{"formula": "Ni₅Sc₉Ge₈", "sg": "Immm, #71", "xc": "r2SCAN", "average interband ε₂ between 800 and 2500 nm": 31}
{"formula": "Y4GaTe2S", "sg": "P2/m", "xc": "r²SCAN+rVV10", "average Bader charge of Y [e]": 1.68, "average Bader charge of Ga [e]": -2.17, "average Bader charge of Te [e]": -1.44, "average Bader charge of S [e]": -1.65}
{"formula": "SnIn₃Ag", "sg": "Fmmm, #69", "xc": "r2SCAN", "V/N [A^3/atom]": 25}
{"formula": "Ag₂RbCs₃P₂", "sg": "Pm, #6", "xc": "HSE06", "calculated Eg^dir [eV]": 1.59, "calculated Eg^SOC [eV]": 1.59}